{"compound": "Cu2ZnSiSe2S2", "space_group": "C2", "method": "r²SCAN+rVV10", "mean atomic volume [Å^3/atom]": 19.2}
{"compound": "CuGa2AsTe2", "space_group": "I-4m2", "method": "hybrid DFT (HSE06)", "300 K lattice thermal conductivity (LTC) along a from the Peierls–Boltzmann equation using HSE06 [W m-1 K-1]": 13.77, "lattice thermal conductivity along the b axis at room temperature from the Boltzmann transport equation with HSE06 [W m-1 K-1]": 13.77, "HSE06 lattice thermal conductivity κ_lat in the c direction at room temperature from the phonon Boltzmann equation [W m-1 K-1]": 7.55, "Λ_50 at room temperature (phonon BTE, HSE06) [nm]": 106.8, "directionally averaged lattice thermal conductivity κ_L of the isotopically pure crystal at room temperature from the HSE06 phonon BTE [W m-1 K-1]": 12.02, "relative contribution of four-phonon processes to the scattering of heat-carrying modes at room temperature, from the Boltzmann transport equation with HSE06 [%]": 14.5}
{"compound": "TiW2Re", "space_group": "F-43m", "method": "DFT (r2SCAN)", "calculated E_g [eV]": 0.00}
{"compound": "Ti2Mo2C3", "space_group": "C2/m", "system": "(001) face", "method": "DFT (r2SCAN)", "surface energy σ [J m⁻²]": 2.58}
{"compound": "silicon dicarbodiimide", "space_group": "Pn-3m", "method": "the Bethe-Salpeter equation for an X-ray absorption spectrum (on r²SCAN's bands)", "BSE absorption cross-section at the first N K-edge peak [Mb]": 4.03}
{"compound": "Ag6MnTaSe8", "space_group": "F-43m", "method": "DFT (r2SCAN)", "shear modulus μ [GPa]": 9, "modulus of elasticity [GPa]": 23}
{"compound": "CdAlSbTe", "space_group": "R3m", "method": "r²SCAN+rVV10", "crystal density [g/cm3]": 5.11, "E_compound − E_competing phases [meV per atom]": 15, "cohesive energy of the solid [eV atom⁻¹]": 2.96}
{"compound": "K2NiF4-type Ba2ZrS4", "method": "r²SCAN+rVV10", "crystal density [g/cm3]": 4.23, "E_compound − E_competing phases [meV per atom]": -2, "cohesive energy of the solid [eV atom⁻¹]": 5.50}